| formula | theory | remark | result |
|---|---|---|---|
| reaction CH<sub>3</sub>OH* → CH<sub>3</sub>* + OH* on Al/Cu-terminated θ-CuAl<sub>2</sub>(101) | harmonic transition-state theory on r2SCAN+rVV10//rev-vdW-DF2 | the same calculation in rev-vdW-DF2 missed its lab check on barriers | log10 of the forward rate constant in s⁻¹ at 200 °C 1.2; log10 of the forward rate constant in s⁻¹ at 300 °C 3.2; log10 of the forward rate constant in s⁻¹ at 400 °C 4.7; log10 of the reverse reaction rate per site in s⁻¹ at unit coverages and 300 °C -12.3; log10 of the fraction of gas-phase collisions with the surface that lead to reaction at 300 °C -5.9 |
| the reaction N2H4* + I* → NH2NH* + HI* on N-terminated ε-TaN(10-11) | harmonic transition-state theory on RPBE//rev-vdW-DF2 | - | lg(k<sub>f</sub>/s⁻¹) at 200 °C, site-normalised, unit coverages -3.0; lg(k<sub>f</sub>/s⁻¹) at 300 °C, site-normalised, unit coverages -0.2; lg(k<sub>f</sub>/s⁻¹) at 400 °C, site-normalised, unit coverages 1.8; log10 of the reverse reaction rate per site in s⁻¹ at unit coverages and 300 °C 8.4 |
| the reaction CH3C(C)(O)O* → CH3C(O)O* + C* on Ir(100) | harmonic transition-state theory on optB88-vdW//rev-vdW-DF2 | the same calculation in rev-vdW-DF2 missed its lab check on barriers | log10 of the forward rate constant in s⁻¹ at 200 °C 9.7; log10 of the forward rate constant in s⁻¹ at 300 °C 10.4; log10 of the forward rate constant in s⁻¹ at 400 °C 10.8; log10 of the reverse reaction rate per site in s⁻¹ at unit coverages and 300 °C -3.9 |
| Ni(C<sub>2</sub>H<sub>5</sub>)Cl* dissociation to Ni(C<sub>2</sub>H<sub>4</sub>)Cl* + H* at the (111) surface of nickel | harmonic transition-state theory on r2SCAN+rVV10//rev-vdW-DF2 | the same calculation in rev-vdW-DF2 missed its lab check on barriers | log10 of the forward rate constant in s⁻¹ at 200 °C 6.1; log10 of the forward rate constant in s⁻¹ at 300 °C 7.1; log10 of the forward rate constant in s⁻¹ at 400 °C 7.9; log10 of the reverse reaction rate per site in s⁻¹ at unit coverages and 300 °C 3.4 |